Simulation summary

PET-OMat-S (machine-learned potential) gives titanium on the zirconium site (Ti_Zr) in C15 Mo2Zr (1 of 8 replaced) a substitution energy E_sub of 0.49 eV.
GGA-PBE gives vanadium on the tungsten site (site 2 of 3) in ordered W0.5Mo0.5Si2 (space group P2, monoclinic) (1 of 6 replaced) (remark: doubtful: it includes the strain energy of another functional's geometry) a substitution energy E_sub of -0.85 eV.
PET-OMAD-S (machine-learned potential) gives bismuth on the selenium site (Bi_Se) in Ge4SSeTe2 (space group Pm, monoclinic) (1 of 4 replaced) a substitution energy E_sub of 1.06 eV.
GGA-PBE predicts that gallium on the aluminum site (Ga_Al) (site 4 of 5) in Al5InN6 (space group Cm, monoclinic) (1 of 10 replaced) (remark: doubtful: it includes the strain energy of another functional's geometry) has a substitution energy E_sub of 1.80 eV.
PET-OMAD-S (machine-learned potential) gives Mo substituting for Ta in TiTaAl6 (space group Cmmm) (1 in 4) a substitution energy E_sub of 0.08 eV.
MACE-MPA-0+D3(BJ) (machine-learned potential) gives nitrogen on the oxygen site (N_O) (next to 3 In and 1 Zn) in In4ZnCdO8 (space group I-4m2, tetragonal) (1 of 16 replaced) a substitution energy E_sub of 4.03 eV.
r2SCAN+rVV10 predicts that In substituting for Mg (site 1 of 2) in Mg3Zn2O5 (space group I4/mmm) (1 in 15) has a substitution energy E_sub of 5.02 eV.
GGA-PBE predicts that tungsten on the titanium site (W_Ti) in Al6MoTi (space group P4/mmm, tetragonal) ((001)-oriented, in-plane biaxial strain of -1.2%, 1 of 4 sites doped) (remark: doubtful: it includes the strain energy of another functional's geometry) has a substitution energy E_sub of 1.06 eV.
GGA-PBEsol gives gallium on the aluminum site (Ga_Al) in AlInLi2Se4 (space group I-4, tetragonal) (1 of 4 replaced) a substitution energy E_sub of 0.69 eV.
MACE-MPA-0 (machine-learned potential) predicts that silver on the zinc site (Ag_Zn) (site 3 of 3) in ordered Mg0.4Zn0.6Te (space group Cm, monoclinic) (1 of 9 replaced) has a substitution energy E_sub of 0.86 eV.
GGA-PBE predicts that zinc on the cobalt site (Zn_Co) in fluorite-type cobalt disilicide (space group Fm-3m, cubic) (1 of 8 replaced) has a substitution energy E_sub of 2.31 eV.
r2SCAN+rVV10 predicts that copper on the rhodium site (Cu_Rh) in Al4RhRu3 (space group Im-3m, cubic) (1 of 4 replaced) has a substitution energy E_sub of 1.28 eV.
GGA-PBEsol predicts that phosphorus on the carbon site (P_C) (site 6 of 6) in SnSi5C6 (space group P3m1, trigonal) (1 of 24 replaced) has a substitution energy E_sub of 2.78 eV.
SevenNet-0+D3(BJ) (machine-learned potential) gives antimony on the mercury site (Sb_Hg) in HgCdSSe (space group R3m, rhombohedral) (-1.5% biaxial strain in the (0001) plane (indexed on the ordered cell), 1 in 7) a substitution energy E_sub of 0.24 eV.
GGA-PBEsol predicts that zinc on the aluminum site (Zn_Al) (site 4 of 4) in Al4TaTi (space group Amm2, orthorhombic) (1 of 24 replaced) has a substitution energy E_sub of 0.19 eV.
GGA-PBE predicts that titanium on the niobium site (Ti_Nb) in CrW2NbP2 (space group P4mm, tetragonal) (1 of 4 replaced) has a substitution energy E_sub of -0.42 eV.
PET-MAD-S 1.6 (machine-learned potential) predicts that fluorine on the carbon site (F_C) (site 3 of 3) in Ti4Hf2C3N3 (space group P1, triclinic) (1 of 6 replaced) has a substitution energy E_sub of -2.35 eV.
LAK predicts that bismuth on the tellurium site (Bi_Te) in ordered HgS0.5Te0.5 (space group R3m, rhombohedral) (1 of 7 replaced) (remark: doubtful: it includes the strain energy of another functional's geometry) has a substitution energy E_sub of 1.25 eV.
MACE-MPA-0 (machine-learned potential) gives a substitutional hafnium impurity (Hf_Li) in lithium metal (space group Im-3m, cubic) (1 of 54 replaced) a substitution energy E_sub of 2.13 eV.
DFT-LDA predicts that cadmium on the aluminum site (Cd_Al) in AlGaAsSb (space group P3m1, trigonal) (1 of 9 replaced) (remark: doubtful: it includes the strain energy of another functional's geometry) has a substitution energy E_sub of 1.02 eV.
GGA-PBEsol predicts that La substituting for Ca in CaIn2O4 (space group I41/amd) (1 in 4) (remark: doubtful) has a substitution energy E_sub of -0.18 eV.
rSCAN gives sodium on the calcium site (Na_Ca) (next to 1 Bi, 8 Ca and 4 In) in BiInCa4 (space group P4mm, tetragonal) (1 of 16 replaced) (remark: doubtful: it includes the strain energy of another functional's geometry) a substitution energy E_sub of 0.63 eV.
GGA-PBEsol gives lutetium on the yttrium site (Lu_Y) in TaYBe2Si2 (space group P-3m1, trigonal) (1 of 4 replaced) a substitution energy E_sub of 0.16 eV.
DFT-LDA gives arsenic on the beryllium site (As_Be) in CoBe (space group Pm-3m, cubic) (1 of 16 replaced) (remark: doubtful: it includes the strain energy of another functional's geometry) a substitution energy E_sub of -0.49 eV.
SevenNet-0 (machine-learned potential) gives S substituting for As in GaAlNAs (space group R3m) (1 in 7) a substitution energy E_sub of -1.41 eV.
GGA-PBE predicts that oxygen on the nitrogen site (O_N) in WC-type niobium nitride ((0001)-oriented, in-plane biaxial strain of +1.5%, 1 of 18 sites doped) has a substitution energy E_sub of -1.08 eV.
r²SCAN predicts that Zn at the B position in magnesium boronitride (Mg3BN3) (space group P63/mmc) (site fraction 1/8) (remark: doubtful: it includes the strain energy of another functional's geometry) has a substitution energy E_sub of 3.91 eV.
MACE-MPA-0 (machine-learned potential) predicts that tantalum on the hafnium site (Ta_Hf) in D023 hafnium trialuminide (space group I4/mmm, tetragonal) (1 of 10 replaced) has a substitution energy E_sub of 0.62 eV.
AM05 predicts that P substituting for Si (site 1 of 7) in GeSi7 (space group Pm) (1 in 28) (remark: doubtful: it includes the strain energy of another functional's geometry) has a substitution energy E_sub of 0.27 eV.
MACE-MPA-0 (machine-learned potential) predicts that selenium on the chlorine site (Se_Cl) in alpha-cesium chloride (space group Pm-3m, cubic) (1 of 16 replaced) has a substitution energy E_sub of 3.01 eV.
PW91 gives sulfur on the arsenic site (S_As) in Si3As4 (space group P-43m, cubic) (1 of 16 replaced) (remark: doubtful: it includes the strain energy of another functional's geometry) a substitution energy E_sub of 0.18 eV.
RPBE+D3 gives zinc on the magnesium site (Zn_Mg) (next to 1 S and 3 Te) in Mg3S2Te (space group P3m1, trigonal) (1 of 12 replaced) (remark: doubtful: it includes the strain energy of another functional's geometry) a substitution energy E_sub of 0.83 eV.